Computed values

Formula; System; Method; Remark; log10(k/s⁻¹) from the adsorbed state at 100 °C; log10(k/s⁻¹) from the adsorbed state at 200 °C; log10(k/s⁻¹) from the adsorbed state at 300 °C; log10(k/s⁻¹) from the adsorbed state at 400 °C
OH-terminated α-cristobalite SiO2(101) with 4.9 OH nm⁻² as single silanols; "reaction Al-O-H* + LaCp3 → Al-O-La(C5H5)2* + CpH (next cycle's ligand exchange; following O-H* + AlMe3 → O-AlMe2* + CH4 and then O-AlMe2* + H2O → O-AlMe(OH)* + CH4 and then O-AlMe(OH)* + H2O → O-Al(OH)2* + CH4; the grafted Al is bonded to one O and one OH of the surface), 1.63 nm² surface cell"; transition-state theory on HSE06-D3(BJ)//r²SCAN+rVV10; "r2SCAN+rVV10 missed its lab check on barriers; the products lie above the transition state; the reference surface relaxed to a lower form; the starting fragment isn't quite the equation's"; 7.3; 8.5; 9.3; 9.9